Task: estimate the RPBE result for the Σ3 (110)/(114)[1-10] asymmetric tilt grain boundary in L12 Al3Sc (remark: not checked against measurements; a lower structure may exist).
Answer: ideal work of separation 2.11 J/m2

Task: estimate the PBEsol result for the (41-51) twin boundary in hcp Ru (remark: not checked against measurements).
Answer: ideal work of separation 5.00 J/m2

Q: What does HSE06 give for the (201) TB in β-Ga2O3 (remark: not checked against measurements; may depend on the cell's size)?
A: The ideal work of separation is 1.79 J/m2.

Q: What does PBEsol give for the Σ21 (111) twist grain boundary in fcc Au (remark: not checked against measurements)?
A: The ideal work of separation is 1.80 J/m2.

Q: What does RPBE give for the (31-43) twin in hcp Ti (remark: not checked against measurements; may depend on the cell's size; the boundary is a wide layer)?
A: The ideal work of separation is 3.06 J/m2.

Q: What does HSE06 give for the Σ9 (5 5 11)/(1 1 13)[1-10] asymmetric tilt grain boundary in diamond-cubic Si (remark: not checked against measurements; a lower structure may exist; may not be converged)?
A: The ideal work of separation is 2.64 J/m2.

Q: What does PBEsol give for the Ta (bcc) Sigma 19 (532)/[-111] symmetric tilt boundary (remark: not checked against measurements; may depend on the cell's size)?
A: The ideal work of separation is 4.76 J/m2.

Q: What does r2SCAN give for the Σ5 (110)/(7-10)[001] asymmetric tilt grain boundary in rock-salt TiN (remark: not checked against measurements; may depend on the cell's size)?
A: The ideal work of separation is 1.89 J/m2.

Q: What does PBEsol give for the Σ13 (320) symmetric tilt boundary about [001] in RuAl with the CsCl structure (remark: not checked against measurements; may depend on the cell's size)?
A: The ideal work of separation is 3.74 J/m2.

Q: What does RPBE give for the Σ5 (210)[001] symmetric tilt grain boundary in fluorite CoSi2 (remark: not checked against measurements; may include another fault beside the boundary; a lower structure may exist)?
A: The ideal work of separation is 2.59 J/m2.

Q: What does r2SCAN give for the Σ73 (11 5 0)[001] symmetric tilt grain boundary in bcc W (remark: not checked against measurements)?
A: The ideal work of separation is 5.06 J/m2.

Q: What does PBEsol give for the (212) twin boundary in rutile TiO2 (remark: not checked against measurements; may depend on the cell's size)?
A: The ideal work of separation is 1.33 J/m2.